{"compound": "film of Sb2Te3(0001) [R-3m] on CaPdF6(01-12) [R-3]", "method": "r²SCAN+rVV10", "work of interfacial separation [J/m^2]": 0.289, "d_min (film–substrate) [angstrom]": 2.75, "interface dipole potential [eV]": -1.20}
{"compound": "film of TiGe2(010) [Fddd] on Cu(111) [Fm-3m]", "method": "r²SCAN+rVV10", "work of interfacial separation [J/m^2]": 2.63, "d_min (film–substrate) [angstrom]": 2.32, "contact potential difference Φ(film) − Φ(substrate) [eV]": -0.253}
{"compound": "film of ScPt3(110) [Pm-3m] on CoCr2O4(110) [Fd-3m], coincidence cell 2", "method": "r²SCAN+rVV10", "remark": "this method failed a lab check: work of separation", "work of interfacial separation [J/m^2]": 2.00}
{"compound": "film of ZrRh3(111) [Pm-3m] on SrSb2O6(11-20) [P-31m]", "method": "r²SCAN+rVV10", "remark": "this method failed a lab check: work of separation", "work of interfacial separation [J/m^2]": 3.04}
{"compound": "film of Cu2ZnSiS4(110) [Pmn21] on PbSe(100) [Fm-3m]", "method": "r²SCAN+rVV10", "work of interfacial separation [J/m^2]": 0.392, "d_min (film–substrate) [angstrom]": 2.47, "interface dipole potential [eV]": 0.829}
{"compound": "Pm-3m RbCaF3(110) on F-43m ZnS(110)", "method": "r²SCAN+rVV10", "work of interfacial separation [J/m^2]": 0.808, "d_min (film–substrate) [angstrom]": 1.97, "interface dipole potential [eV]": -1.33}
{"compound": "film of CdAs2O6(10-11) [P-31m] on Rb2S(110) [Fm-3m]", "method": "r²SCAN+rVV10", "work of interfacial separation [J/m^2]": 0.931, "d_min (film–substrate) [angstrom]": 2.14, "interface dipole potential [eV]": 3.21}
{"compound": "film of TlI(001) [Cmcm] on AlGaAs2(100) [P-4m2] [zincblende (110)]", "method": "r²SCAN+rVV10", "work of interfacial separation [J/m^2]": 0.561, "d_min (film–substrate) [angstrom]": 2.67, "interface dipole potential [eV]": -0.904}
{"compound": "film of NbB(111) [Cmcm] on TaB(111) [Cmcm]", "method": "r²SCAN+rVV10", "work of interfacial separation [J/m^2]": 7.10, "d_min (film–substrate) [angstrom]": 1.89, "contact potential difference Φ(film) − Φ(substrate) [eV]": -0.186}
{"compound": "film of CaCd2Sb2(0001) [P-3m1] on SrTiO3(100) [Pm-3m]", "method": "r²SCAN+rVV10", "work of interfacial separation [J/m^2]": 0.862, "d_min (film–substrate) [angstrom]": 2.28, "interface dipole potential [eV]": 2.01}
{"compound": "film of YZn(110) [Pm-3m] on ZrTe3(001) [P21/m]", "method": "r²SCAN+rVV10", "work of interfacial separation [J/m^2]": 1.61, "d_min (film–substrate) [angstrom]": 3.05, "contact potential difference Φ(film) − Φ(substrate) [eV]": -1.27}
{"compound": "film of Li(100) [Im-3m] on SrPd2(100) [Fd-3m], coincidence cell 3", "method": "r²SCAN+rVV10", "work of interfacial separation [J/m^2]": 1.90, "d_min (film–substrate) [angstrom]": 2.39, "contact potential difference Φ(film) − Φ(substrate) [eV]": -0.793}
{"compound": "I4/mcm Fe2B(101) on P4/mmm BaNb4O6(100)", "method": "r²SCAN+rVV10", "work of interfacial separation [J/m^2]": 3.16, "d_min (film–substrate) [angstrom]": 1.94, "contact potential difference Φ(film) − Φ(substrate) [eV]": 0.921}
{"compound": "BaO-terminated BaSnO3(001) (cubic perovskite type)–Cu(111) interface", "method": "r²SCAN+rVV10", "remark": "this method failed a lab check: a work of adhesion's change between two substrates", "work of separation (WoS) [J/m^2]": 0.630, "metal–substrate work of adhesion Wa (not exceeding 2σ_metal) [J/m^2]": 0.631, "contact angle [deg]": 131}
{"compound": "film of CuAu3(100) [Pm-3m] on ZnTe(100) [F-43m]", "method": "r²SCAN+rVV10", "remark": "this method failed a lab check: work of separation", "work of interfacial separation [J/m^2]": 1.43}
{"compound": "film of Ag(110) [Fm-3m] on ZnTe(110) [F-43m], coincidence cell 2", "method": "r²SCAN+rVV10", "remark": "this method failed a lab check: work of separation", "work of interfacial separation [J/m^2]": 0.817}
{"compound": "film of La2SiO5(100) [P21/c] on SnO2(110) [P42/mnm], coincidence cell 2", "method": "r²SCAN+rVV10", "work of interfacial separation [J/m^2]": 1.31, "d_min (film–substrate) [angstrom]": 2.00, "interface dipole potential [eV]": -2.38}
{"compound": "Pm-3m LiTl(110) on F-43m BeS(110)", "method": "r²SCAN+rVV10", "remark": "this method failed a lab check: work of separation", "work of interfacial separation [J/m^2]": 0.718}
{"compound": "film of Er(0001) [P63/mmc] on AlN(0001)A [P63mc]", "method": "r²SCAN+rVV10", "remark": "this method failed a lab check: work of separation", "work of interfacial separation [J/m^2]": 3.56}
{"compound": "film of LaYO3(100) [Pnma] on SrAgP(10-12) [P63/mmc]", "method": "r²SCAN+rVV10", "work of interfacial separation [J/m^2]": 1.28, "d_min (film–substrate) [angstrom]": 2.37, "interface dipole potential [eV]": -0.450}
{"compound": "P-3m1 PdTe2(0001) on P-6m2 WC(10-10)", "method": "r²SCAN+rVV10", "work of interfacial separation [J/m^2]": 1.37, "d_min (film–substrate) [angstrom]": 2.21, "contact potential difference Φ(film) − Φ(substrate) [eV]": -0.583}
{"compound": "film of GaAs(100) [F-43m] on BaSnO3(100) [Pm-3m], coincidence cell 2", "method": "r²SCAN+rVV10", "work of interfacial separation [J/m^2]": 1.52, "d_min (film–substrate) [angstrom]": 1.84, "interface dipole potential [eV]": -0.194}
{"compound": "F-43m ZnSe(110) on P213 RuSi(110)", "method": "r²SCAN+rVV10", "work of interfacial separation [J/m^2]": 1.31, "d_min (film–substrate) [angstrom]": 2.32, "interface dipole potential [eV]": -0.371}
{"compound": "Fd-3m C(100) on Pmc21 ScAlN2(010) [wurtzite (10-10)]", "method": "r²SCAN+rVV10", "work of interfacial separation [J/m^2]": 2.70, "d_min (film–substrate) [angstrom]": 1.53, "interface dipole potential [eV]": 3.49}